| compound | space group | system | theory | result |
|---|---|---|---|---|
| Sn2Si4C5Ge | Pm, no. 6 | uniaxially strained by +1.2% along [100] | DFT-LDA | near-Fermi-level density of states (DOS, window half-width ≈ 0.4 eV) 0.098 states/eV per atom |
| BaZrNi10 | P6/mmm, no. 191 | +2% (0001) biaxial strain, out-of-plane dimension fixed | DFT (PBE) | near-Fermi-level density of states (DOS, window half-width ≈ 0.4 eV) 1.230 states/eV per atom; spin polarization P close to the Fermi level -38.58 %; max. atomic spin moment ms 0.430 μ_B; strain energy per atom 9.296 meV atom⁻¹; mean in-plane stress (negative in compression) 5.642 GPa |